Simulation summary

crystal; space group; functional; lightness in the CIE L*a*b* color space; a* coordinate in CIELAB color space; b*; chroma (C*_ab)
tetragonal YPdSi3; I4mm; r2SCAN meta-GGA; 80; 0.00; -1; 1
tetragonal CaCu9Zn2; I41/amd; r2SCAN meta-GGA; 88; 6; 10; 11